Mn2IF3 [C2] | r2SCAN+U | weak magnetisation μ0M: 8.8 mT